{"formula": "Sm3Ni3Sb4", "sg": "#220", "case": "(110) facet", "xc": "r2SCAN meta-GGA", "remark": "on (110), nearest to Ni and Sm", "energy of NH3's fragments side by side in r2SCAN [eV]": -0.82}
{"formula": "Zr3TaC4", "sg": "#221", "case": "(100) facet", "xc": "r2SCAN meta-GGA", "remark": "on the ZrTaC2 side of (100), N next to Ta, H to C", "energy of NH3's fragments side by side in r2SCAN [eV]": -0.36}